Calculated properties

DFT-PBEsol predicts that Eu2ZnH6 (space group P-3m1) has a mass density of 6.838 g cm⁻³, an average nearest-neighbor distance of 1.963 angstrom, a unit-cell edge length a of 5.090 angstrom, a c-axis length of 4.063 angstrom and a ⟨d_NN⟩ (Zn site, 6-fold coordination) of 1.829 angstrom. DFT (r2SCAN) predicts that TiRuCo2Si5 (space group P3m1) has a mass density of 5.434 g cm⁻³, an average nearest-neighbor distance of 2.310 angstrom, a unit-cell edge length a of 3.901 angstrom, a c-axis length of 9.442 angstrom and a ⟨d_NN⟩ (Co site, 8-fold coordination) of 2.353 angstrom. DFT (r2SCAN) gives TaVSi (space group P4/nmm) a mass density of 9.900 g cm⁻³, an average nearest-neighbor distance of 2.541 angstrom, a unit-cell edge length a of 3.536 angstrom, a c-axis length of 6.975 angstrom and a ⟨d_NN⟩ (Ta site, 5-fold coordination) of 2.616 angstrom. DFT-PBEsol predicts that KMg4PAs2 (space group P4/mmm) has a mass density of 2.708 g cm⁻³, an average nearest-neighbor distance of 2.755 angstrom, a unit-cell edge length a of 4.379 angstrom, a c-axis length of 10.14 angstrom and a ⟨d_NN⟩ (K site, 20-fold coordination) of 3.992 angstrom. DFT-PBEsol gives FeHf2Si2 (space group P4/mbm) a mass density of 10.25 g cm⁻³, an average nearest-neighbor distance of 2.454 angstrom, a unit-cell edge length a of 6.086 angstrom, a c-axis length of 4.101 angstrom and a ⟨d_NN⟩ (Hf site, 15-fold coordination) of 2.956 angstrom. hybrid DFT (HSE06) predicts that Pb7SnSe8 (space group Fm-3m) (under biaxial strain of -0.5% in the (001) plane) has a mass density of 7.923 g cm⁻³, an average nearest-neighbor distance of 3.051 angstrom, a min. Se–1NN distance of 3.029 angstrom, a longest Se–X distance (X = first-shell neighbor) of 3.110 angstrom and a relative change in the (001) interplanar spacing of 0.102 %. DFT-PBEsol gives L12 Fe3Ge (under uniaxial strain of +2% in the [001] direction) a mass density of 8.632 g cm⁻³, an average nearest-neighbor distance of 2.514 angstrom, a min. Ge–1NN distance of 2.514 angstrom, a longest Ge–X distance (X = first-shell neighbor) of 2.550 angstrom and an average lateral strain of -0.802 %. DFT (r2SCAN) predicts that Fe7Co9 (space group I4/mmm) has a mass density of 8.659 g cm⁻³, an average nearest-neighbor distance of 2.470 angstrom, a unit-cell edge length a of 7.218 angstrom, a c-axis length of 6.782 angstrom and a ⟨d_NN⟩ (Co site, 12-fold coordination) of 2.501 angstrom. DFT (r2SCAN) gives VO2 (vanadium dioxide) (space group Pbcn) a mass density of 4.722 g cm⁻³, an average nearest-neighbor distance of 1.827 angstrom, a unit-cell edge length a of 4.464 angstrom, a lattice constant b of 5.375 angstrom, a c-axis length of 4.862 angstrom and a ⟨d_NN⟩ (V site, 6-fold coordination) of 1.934 angstrom. Experiment gives VO2 (P21/c) a density of 4.65 g/cm³ (specific gravity). DFT-PBEsol predicts that MnV2Te4 (space group Cm) has a mass density of 7.608 g cm⁻³, an average nearest-neighbor distance of 2.633 angstrom, a lattice constant b of 3.570 angstrom, a c-axis length of 6.551 angstrom, a β angle of the conventional unit cell of 116.1 deg and a ⟨d_NN⟩ (Mn site, 8-fold coordination) of 2.818 angstrom. DFT (r2SCAN) gives La4NiAg2Ga (space group R-3m) a mass density of 7.182 g cm⁻³, an average nearest-neighbor distance of 3.116 angstrom, a unit-cell edge length a of 5.306 angstrom, a c-axis length of 25.59 angstrom and a ⟨d_NN⟩ (Ni site, 8-fold coordination) of 3.147 angstrom. DFT (r2SCAN) predicts that ScSb2O4Cl (space group P4/mmm) has a mass density of 5.487 g cm⁻³, an average nearest-neighbor distance of 2.288 angstrom, a unit-cell edge length a of 3.681 angstrom, a c-axis length of 8.664 angstrom and a ⟨d_NN⟩ (Sc site, 8-fold coordination) of 2.250 angstrom. r²SCAN+rVV10 gives PbGe6Se3Te4 (space group R3m) a mass density of 6.336 g cm⁻³, an average nearest-neighbor distance of 2.797 angstrom, a unit-cell edge length a of 4.120 angstrom, a c-axis length of 74.35 angstrom and a ⟨d_NN⟩ (Pb site, 6-fold coordination) of 3.187 angstrom. rev-vdW-DF2 gives S (sulfur) (space group C222_1) a mass density of 2.208 g cm⁻³, an average nearest-neighbor distance of 1.970 angstrom, a unit-cell edge length a of 5.155 angstrom, a lattice constant b of 8.182 angstrom, a c-axis length of 4.574 angstrom and a ⟨d_NN⟩ (S site, 2-fold coordination) of 2.110 angstrom. Measurements on S (rhombic α, Fddd) find a density of 2.07 g/cm³ (293 K). DFT (r2SCAN) predicts that Ag2CdSnSe2Te2 (space group Aem2) has a mass density of 5.746 g cm⁻³, an average nearest-neighbor distance of 2.659 angstrom, a unit-cell edge length a of 8.905 angstrom, a lattice constant b of 9.032 angstrom and a c-axis length of 12.36 angstrom. HSE06+D3 predicts that C8H4N2Se2 (space group P2_1/c) has a mass density of 2.303 g cm⁻³, an average nearest-neighbor distance of 1.281 angstrom, a unit-cell edge length a of 4.199 angstrom, a lattice constant b of 15.82 angstrom, a c-axis length of 7.371 angstrom and a β angle of the conventional unit cell of 122.6 deg. DFT (r2SCAN) predicts that Au2Ag2Ga (space group C2/c) has a mass density of 13.15 g cm⁻³, an average nearest-neighbor distance of 2.747 angstrom, a unit-cell edge length a of 9.843 angstrom, a lattice constant b of 5.160 angstrom, a c-axis length of 7.443 angstrom and a β angle of the conventional unit cell of 114.8 deg. DFT (r2SCAN) gives CsRbF4 (space group I4_1/amd) a mass density of 4.231 g cm⁻³, an average nearest-neighbor distance of 2.245 angstrom, a unit-cell edge length a of 7.993 angstrom and a c-axis length of 14.47 angstrom. hybrid DFT (HSE06) gives Cs2BaGe2Te4 (space group C2/m) a mass density of 4.818 g cm⁻³, an average nearest-neighbor distance of 3.070 angstrom, a unit-cell edge length a of 19.39 angstrom, a lattice constant b of 4.397 angstrom, a c-axis length of 9.668 angstrom and a β angle of the conventional unit cell of 117.7 deg. DFT-PBEsol gives ZnSnSeTe (space group I-4m2) a mass density of 6.546 g cm⁻³, an average nearest-neighbor distance of 2.820 angstrom, a unit-cell edge length a of 5.846 angstrom, a c-axis length of 11.60 angstrom and a ⟨d_NN⟩ (Zn site, 6-fold coordination) of 2.917 angstrom. DFT (r2SCAN) predicts that Ni2AuIn (space group P4/mmm) has a mass density of 12.30 g cm⁻³ and an average nearest-neighbor distance of 2.666 angstrom. DFT-PBEsol predicts that Mo3Hf2Ta3C8 (space group P2/m) has a mass density of 12.23 g cm⁻³, an average nearest-neighbor distance of 2.201 angstrom, a unit-cell edge length a of 5.443 angstrom, a lattice constant b of 3.136 angstrom, a c-axis length of 10.37 angstrom and a β angle of the conventional unit cell of 100.1 deg. DFT (r2SCAN) predicts that Cu4AuIn (space group C2/m) has a mass density of 11.10 g cm⁻³, an average nearest-neighbor distance of 2.588 angstrom, a unit-cell edge length a of 9.072 angstrom, a lattice constant b of 3.472 angstrom, a c-axis length of 5.664 angstrom and a β angle of the conventional unit cell of 108.3 deg. DFT (r2SCAN) predicts that Mn2Hg2STe3 (space group R3m) (remark: not the ground state) has a mass density of 6.149 g cm⁻³, an average nearest-neighbor distance of 2.645 angstrom, a unit-cell edge length a of 4.477 angstrom, a c-axis length of 43.21 angstrom and a ⟨d_NN⟩ (Mn site, 4-fold coordination) of 2.693 angstrom. r²SCAN+D3(BJ) gives AsSe (arsenic monoselenide) (space group C2/c) (external pressure of 4.5 GPa) a mass density of 5.587 g cm⁻³, an average nearest-neighbor distance of 2.378 angstrom and a shortest As nearest-neighbor distance of 2.373 angstrom. Measurements on AsSe (monoclinic, P21/c) at ambient pressure find a density of 4.811 g/cm³. DFT (r2SCAN) gives Pb2FeNbO6 (space group Fm-3m) (remark: not the ground state) a mass density of 8.558 g cm⁻³, an average nearest-neighbor distance of 2.157 angstrom, a unit-cell edge length a of 7.998 angstrom and a ⟨d_NN⟩ (Nb site, 6-fold coordination) of 1.986 angstrom. In experiments on PbNb0.5Fe0.5O3 (alloy, rhombohedral perovskite, R3m), the density is 8.47 g/cm³ (ceramic, 298 K, X-ray density, X-ray diffraction). DFT-PBEsol gives spinel MgV2O4 (remark: not the ground state) a mass density of 4.343 g cm⁻³, an average nearest-neighbor distance of 1.965 angstrom, a unit-cell edge length a of 8.348 angstrom and a ⟨d_NN⟩ (V site, 6-fold coordination) of 2.010 angstrom. Experimentally, MgV2O4 (Fd-3m) has a density of 4.31 g/cm³ (magnesiocoulsonite) and a = 8.418 Å (spinel). DFT-PBEsol gives In4As (space group P-3m1) a mass density of 7.324 g cm⁻³, an average nearest-neighbor distance of 3.094 angstrom, a unit-cell edge length a of 3.336 angstrom, a c-axis length of 12.56 angstrom and a ⟨d_NN⟩ (As site, 12-fold coordination) of 3.151 angstrom. r²SCAN+rVV10 predicts that Mn6SiC2F6 (space group P-31m) has a mass density of 4.585 g cm⁻³, an average nearest-neighbor distance of 2.085 angstrom, a unit-cell edge length a of 5.560 angstrom, a c-axis length of 6.708 angstrom and a ⟨d_NN⟩ (Mn site, 6-fold coordination) of 2.201 angstrom. r²SCAN+D3(BJ) gives SbF5 (antimony pentafluoride) (space group I4/m) a mass density of 4.546 g cm⁻³, an average nearest-neighbor distance of 1.886 angstrom, a unit-cell edge length a of 6.264 angstrom, a c-axis length of 4.035 angstrom and a ⟨d_NN⟩ (Sb site, 5-fold coordination) of 1.891 angstrom. DFT (r2SCAN) gives Mg2Ir4InGe3 (space group P-4m2) a mass density of 10.84 g cm⁻³, an average nearest-neighbor distance of 2.584 angstrom, a unit-cell edge length a of 4.015 angstrom, a c-axis length of 10.93 angstrom and a ⟨d_NN⟩ (Mg site, 16-fold coordination) of 3.236 angstrom. DFT (r2SCAN) gives Ca2MgAg4Al3 (space group P-4m2) a mass density of 4.803 g cm⁻³, an average nearest-neighbor distance of 2.752 angstrom and an avg. 1NN shell distance (Ag site) of 2.644 angstrom.